Task: estimate the ωB97M-V//ωB97X-D3(BJ) result for the gas-phase ligand exchange Rh(C2H4)2Cp + Al(CH3)3 → Rh(C2H4)2(CH3) + Al(CH3)2Cp (remark: not checked against measurements).
Answer: reaction enthalpy at 298 K 128.3 kJ/mol, Gibbs energy of reaction at 100 °C and 1 bar 123.5 kJ/mol, Gibbs energy of reaction at 200 °C and 1 bar 121.7 kJ/mol, Gibbs energy of reaction at 300 °C and 1 bar 119.8 kJ/mol and Gibbs energy of reaction at 400 °C and 1 bar 117.9 kJ/mol

Q: What does HSE06-D3(BJ) on r²SCAN+rVV10 geometries give for a WS2-on-WS2-on-MoS2 trilayer whose layers occupy AbA, CaC and AbA sites (sites labeled bottom to top, uppercase for anions and lowercase for cations, strained to the same lattice parameter) (remark: not checked against measurements)?
A: The electrostatic potential step (vacuum above minus below) is 25.6 mV and the out-of-plane 2D polarization (positive upward) is 0.227 pC/m.

Q: What does PBEsol on HSE06 geometries give for interstitial O in α-quartz SiO2 [P3221] (charge +1, spin 1/2, about C1 symmetry, nucleus: O with 1 O at 1.31 Å and 1 Si at 1.77 Å, part of the defect, 1.31 Å from the atom with the most spin)?
A: The isotropic ¹⁷O hyperfine coupling a is -19.2 MHz, the axial ¹⁷O hyperfine coupling b (A∥ = a + 2b) is -74.8 MHz, the quadrupole coupling eQVzz/h of ¹⁷O is -13.3 MHz and the net spin on the atom (in its Voronoi cell) is 0.425 electrons.

Q: What does r²SCAN give for an In atom (bonded to 5 O; 3.42 Å from the defect) at an O vacancy (charge +2; the missing O was bonded to 3 In and 1 Ga; nearest metals In at 2.3 Å, In at 2.3 Å, Ga at 2.5 Å, In at 2.6 Å and In at 3.4 Å) in amorphous In-Ga-Zn oxide (In:Ga:Zn = 5:1:3) (remark: such values missed their lab check, which had only other elements; a learned potential made the glass)?
A: The quadrupole coupling C_Q of ¹¹⁵In is -374 MHz and the field-gradient asymmetry η is 0.51.

Task: estimate the CCSD(T)//ωB97X-D3(BJ) result for the gas-phase dissociative ionization e⁻ + Ga(vinyl)3 → Ga(vinyl)2⁺ + C2H3 + 2 e⁻ (remark: not checked against measurements).
Answer: thermochemical threshold energy at 0 K 9.80 eV

Task: estimate the DFT-LDA result for polar orthorhombic Hf0.5Zr0.5O2 (space group 29) with cation-site Ni at 6.25% and compensating O vacancies on 3.12% of the O sublattice (zero stress, single Hf15Zr15Ni2O62 SQS, single domain, axis 1 ∥ long axis, axis 3 ∥ P (fluorite reference)) (remark: not checked against measurements; the gap is narrow, which makes responses unsure).
Answer: elastic constant C11 368 GPa, elastic constant C22 379 GPa, elastic constant C33 387 GPa, elastic constant C23 140 GPa, elastic constant C13 129 GPa and elastic constant C12 157 GPa

Task: estimate the GGA-PBEsol result for In4PbBi3 [No. 140] (DFT-r2SCAN optimised crystal structure) (remark: without dispersion, so weakly bound layers or chains may lie too far apart).
Answer: mean Fermi velocity 6.58 ×10⁵ m/s

Task: estimate the DFT-LDA result for zb-Ga0.75Sc0.25N:Y with Y on 12.5% of cation sites (no applied stress, one SQS realization with cell contents Ga30Sc12Y6N48) (remark: not checked against measurements).
Answer: lattice constant a 4.632 Å

Q: What does ωB97M-V//ωB97X-D3(BJ) give for the gas-phase dissociation TaOI2⁻ → TaI2⁻ + O (remark: not checked against measurements; a ground state's spin is unsure)?
A: The dissociation energy at 0 K is 8.11 eV.

Task: estimate the HSE06 + Boltzmann transport with a constant mean free path result for Pt5GaP [No. 123] (DFT-r2SCAN optimised crystal structure) (remark: the same calculation in r2SCAN missed its lab check; the lattice has imaginary phonons at 295 K in one or more functionals; a component's sign depends on the scattering that is assumed).
Answer: ordinary weak-field Hall coefficient at 295 K (negative if electron-like) (field along a) -1.70 ×10⁻¹⁰ m³/C, ordinary weak-field Hall coefficient at 295 K (negative if electron-like) (field along c) 28.8 ×10⁻¹⁰ m³/C and ordinary weak-field Hall coefficient at 295 K (negative if electron-like) (averaged over directions) 8.48 ×10⁻¹⁰ m³/C

Q: What does PBEsol on rescaled r²SCAN geometries give for hydrogen at an interstitial site in ZrSi2 [No. 63] (another low-lying interstitial site, hydrogen adjacent to 1 silicon and 2 zirconium atoms, 1.47 Å from the nearest silicon position in the perfect crystal) (remark: not checked against measurements)?
A: The relative energy (above r2SCAN's most stable site, which has H next to 2 Si and 2 Zr; without zero-point energy) is 0.05 eV.

Task: estimate the HISS result for vacant O site in low-density amorphous InGaZnO4 (mass density 4.75 g/cm³) (30 sampled electron trap sites, E_F at the CBM) (remark: a learned potential made the glass; not checked against measurements).
Answer: share of sites whose stable charge is 0 93 % and share of sites whose stable charge is +2 7 %

Q: What does r²SCAN+rVV10 give for a shorted ferroelectric capacitor with P4mm KNbO3(001) meeting the terminal Rh plane of RhAl(001) at both interfaces (NbO2-terminated film of 17 cation planes, RhAl electrodes (CsCl structure) coherently strained to the film, sharp interfaces, monodomain) (remark: not checked against measurements)?
A: The mean out-of-plane polar cation-anion offset in the bulk is 0.14 Å.

Q: What does r²SCAN give for interstitial K in beta-MoSi2 [P6222] (remark: the guest may have taken a host atom's site; this charge state isn't settled)?
A: The distance from the K atom to its nearest neighbour, Si (charge +1) is 2.66 Å and the distance from the K atom to its nearest neighbour, Si (charge -3) is 2.55 Å.

Q: What does r²SCAN + transition-state theory with a kT/h prefactor give for a regular Si-N bond near the interface of nitrided SiO2 on Si(001) (1.5 Å into the amorphous SiO2 from interface 1, total charge 0, reaction: Si-N + H2 → Si-H + H-N) (remark: one path at one site in one model; may include a change elsewhere in the stack; the reactants have a lower arrangement; not checked against measurements)?
A: The log10 of the zero-point-corrected forward rate per second (at 125 °C) is -11.5 and the log10 of the zero-point-corrected forward rate per second (at 400 °C) is -1.3.

Q: What does LDA on PBEsol geometries give for randomly distributed N interstitials in W [No. 229] (defect-to-lattice-site ratio 3.0:100)?
A: The density of states at the Fermi level is 0.51 states/(eV atom).

Q: What does a mean-field microkinetic model on rev-vdW-DF2 (worse than guessing on published processes) give for thermal ALD of Ni2Si on Ni-terminated δ-Ni2Si(100) (axes b < a < c) from Ni(iPr-dad)2, then SiHCl3, then H2 (doses: 10 Pa for 2 s then 100 Pa for 10 s then 100 Pa for 10 s, with 5 s purges, iPr-dad: 1,4-diisopropyl-1,4-diazabutadiene) (remark: this model missed its lab check; growth from the precursor alone may be false; the model has no sink for the precursor's carbon, so any that stays limits growth; no sign that the precursor is stable; some by-products' volatility is assumed; the precursor may go on decomposing, so the real window may end far lower; the film may be impure; the window has gaps)?
A: The highest temperature of the ALD window (scanned from 50 to 400 °C) is 400 °C.

Task: estimate the PBEsol + a Boltzmann size-effect model result for B20 PdAl (Fuchs–Sondheimer p = 0, no grain-boundary scattering, averaged over orientations) (remark: not checked against measurements; its bulk resistivity comes from a calculation that missed its lab check; leaves out conduction by topological surface states).
Answer: square-wire resistivity at 295 K (5 nm wide) 50.5 μΩ cm, square-wire resistivity at 295 K (10 nm wide) 32.0 μΩ cm, square-wire resistivity at 295 K (20 nm wide) 22.5 μΩ cm and square-wire resistivity at 295 K (50 nm wide) 16.8 μΩ cm

Task: estimate the harmonic transition-state theory on r²SCAN+rVV10//rev-vdW-DF2 result for the reaction SiN* → N* + Si* on Si-terminated Mo3Si(110) (remark: the same calculation in rev-vdW-DF2 missed its lab check on barriers).
Answer: log10 of the forward rate constant in s⁻¹ (200 °C) 3.8, log10 of the forward rate constant in s⁻¹ (300 °C) 5.3, log10 of the forward rate constant in s⁻¹ (400 °C) 6.5 and log10 of the backward rate constant in s⁻¹ (300 °C, per site at unit coverages) 8.9

Q: What does RPBE//rev-vdW-DF2 give for SiI3OC(CH3)(CHC(CH3)(O))_ads → acac_ads + SiI3_ads on PtSi(011) (Si termination, b < a < c) (acac: acetylacetonate) (remark: a lower, chelated state may have been missed; only an estimate, as no saddle converged)?
A: The activation barrier from the adsorbed reactant is 0.95 eV.

Q: What does LAK on r²SCAN geometries give for SiGe (F-43m) at a substitutional Bi doping level of 3.7×10²⁰ cm⁻³ (Si-site dopant fraction x = 1.56%) (ordered alloy, neutral dopants in a periodic supercell, undoped r2SCAN lattice parameters, without SOC) (remark: not checked against measurements)?
A: The shift of the valence band edge on doping (aligned at the host's cores) is -0.010 eV, the spectral weight kept by the valence band edge is 99 %, the share of the valence band edge on Bi is 1.5 %, the shift of the conduction band edge on doping (aligned at the host's cores) is -0.047 eV, the spectral weight kept by the conduction band edge is 89 % and the share of the conduction band edge on Bi is 4.2 %.

Q: What does r²SCAN with half a core hole give for the O atom (of those within 4 Å) whose 1s level changes most at an O vacancy (charge 0) in amorphous oxide of In and Zn in the atomic ratio 1:1 (remark: such values missed their lab check; a learned potential made the glass; some sites may ionize in a larger cell; some sites aren't minima in HSE06; some sites include a lasting rearrangement of the glass)?
A: The centroid of the O K-edge absorption (over 528 to 548 eV, with 1 eV broadening, calibrated to ZnO's measured peak, mean over 15 sites) is 538.41 eV, the centroid of the O K-edge absorption (over 528 to 548 eV, with 1 eV broadening, calibrated to ZnO's measured peak, lowest of 15 sites) is 538.02 eV, the centroid of the O K-edge absorption (over 528 to 548 eV, with 1 eV broadening, calibrated to ZnO's measured peak, highest of 15 sites) is 538.97 eV, the scatter (1σ) of the centroid of the O K-edge absorption (over 15 sites) is 0.25 eV, the centroid of the O K-edge absorption (over 528 to 548 eV, with 1 eV broadening, calibrated to ZnO's measured peak, mean over the 5 sites where it's bonded to 2 In and 2 Zn) is 538.42 eV and the centroid of the O K-edge absorption (over 528 to 548 eV, with 1 eV broadening, calibrated to ZnO's measured peak, mean over the 5 sites where it's bonded to 1 In and 3 Zn) is 538.57 eV.

Q: What does r²SCAN-D4//ωB97X-D3(BJ) give for the product complex of the gas-phase ligand exchange Cu(acac)2 + AlH(CH3)2 → CuH(acac) + Al(acac)(CH3)2 (doublet; acac: acetylacetonate) (remark: not checked against measurements)?
A: The enthalpy at 298 K relative to the separated reactants is -163.7 kJ/mol.

Q: What does rev-vdW-DF2 give for the band of the torsion of SiH bonded to Si (mixed with the bend of H bonded to two Si; one mode per cell) at the reacting site after the step SiH2CH3* → SiH* + CH4(g) (at two bonded surface atoms (Si-SiH2CH3 and Si-H)) on Si(110) with adsorbed H covering the rest of the surface (A_cell = 1.3 nm²) (remark: not checked against measurements; the product may have lower forms)?
A: The infrared intensity (per cell, field normal to the surface) is 1.9 km/mol.